We ran binary-encounter-Bethe (BEB) theory on Hartree-Fock orbitals with an ωB97M-V threshold on gaseous InCl3(OH2) (name: aquatrichloroindium) (remark: not checked against measurements) and found that its total electron-impact ionization cross section at 100 eV is 14.6 Å², its total electron-impact ionization cross section at 200 eV is 11.8 Å², its total electron-impact ionization cross section at 500 eV is 7.05 Å² and its total electron-impact ionization cross section at 1000 eV is 4.32 Å².
When gaseous GeCl3(OtBu) (name: (tert-butoxy)trichlorogermane) is calculated with binary-encounter-Bethe (BEB) theory on Hartree-Fock orbitals with an ωB97M-V threshold (remark: not checked against measurements), the total electron-impact ionization cross section at 100 eV is 22.1 Å², the total electron-impact ionization cross section at 200 eV is 17.6 Å², the total electron-impact ionization cross section at 500 eV is 10.3 Å² and the total electron-impact ionization cross section at 1000 eV is 6.23 Å².
We ran binary-encounter-Bethe (BEB) theory on Hartree-Fock orbitals with an ωB97M-V threshold on gaseous SeO2 (name: selenium dioxide) (remark: not checked against measurements) and found that its total electron-impact ionization cross section at 100 eV is 5.79 Å², its total electron-impact ionization cross section at 200 eV is 4.89 Å², its total electron-impact ionization cross section at 500 eV is 3.01 Å² and its total electron-impact ionization cross section at 1000 eV is 1.86 Å².
We ran binary-encounter-Bethe (BEB) theory on Hartree-Fock orbitals with an ωB97M-V threshold on gaseous SbHF2 (name: difluorohydridoantimony) (remark: not checked against measurements) and found that its total electron-impact ionization cross section at 100 eV is 5.75 Å², its total electron-impact ionization cross section at 200 eV is 4.90 Å², its total electron-impact ionization cross section at 500 eV is 3.07 Å² and its total electron-impact ionization cross section at 1000 eV is 1.91 Å².